First-principles data

Q: What does r2SCAN+D3(BJ) give for As3PTe6 (Pm, #6) (remark: doubtful: the cell and its end members may not have kept one structure)?
A: The ΔH_mix relative to As2Te3 (R-3m) and P2Te3 (R-3m) is -0.990 meV atom⁻¹.